compound  symmetry  system  functional  result
Zr2Sn  I4/mcm  -  DFT-r2SCAN  shear modulus μ 69 GPa; Young's modulus of elasticity 171 GPa
ErNiZnSi2  I-4m2  compare: mixture  BEEF-vdW against the same mixture relaxed again  BEEF-vdW energy relative to the mixture of competing phases 26 meV per atom